α-cristobalite SiO2(101) surface with 4.9 single silanol groups per nm², N atom (in CHNO; bonded to H and C, and to Si of the surface) of reacted HNCO (turned into CH2NO2 (with OH from the slab, on Si)), 0.61 nm⁻² coverage / PBEsol ΔSCF on r2SCAN+rVV10 geometries (remark: its lab check passed, but had no case like this; other products may be lower) / N 1s core ionization energy (relative to the vacuum level of the surface with no adsorbate, calibrated using one experimental peak) 405.30 eV
β-Si3N4 (0001) with surface densities of 6.0 nm⁻² for NH2 and 6.0 nm⁻² for NH, surface N atom (bonded to 2 H and Si, and to O of the adsorbate; level with the adsorbate-free surface's top heavy atom) beside adsorbed atomic O, 0.67 nm⁻² coverage / r2SCAN ΔSCF on r2SCAN+rVV10 geometries (remark: its lab check passed, but had no case like this; at best metastable, as a reacted form is lower) / N 1s core ionization energy (relative to the vacuum level of the surface with no adsorbate, calibrated using one experimental peak) 405.57 eV / N 1s core-level shift with respect to the substrate line 5.15 eV / initial-state contribution to the N 1s core-level shift relative to the substrate peak 4.27 eV / final-state (screening) contribution to the N 1s binding energy shift from the substrate line 0.88 eV